Compound & System & Theory & Remark & C 1s BE (vs. E$_{vac}$ of the adsorbate-free surface, one-point calibration to experiment) [eV] \\
\hline
α-cristobalite SiO$_{2}$(101) slab with single (Q3) silanols at a coverage of 4.9 nm⁻² & C atom (in C2H8NOSi; bonded to 3 H and N; one of 2 alike) of the adsorbed product of the step O-SiH(NMe2)2* + H2O → O-SiH(NMe2)(OH)* + HNMe2 (earlier: SiH(NMe2)3 binds at O-H and loses NMe2 as HNMe2), coverage = 0.61/nm2 & HSE06 ΔSCF on r²SCAN+rVV10 geometries & its lab check passed, but had no case like this; the product may have lower forms & 291.31 \\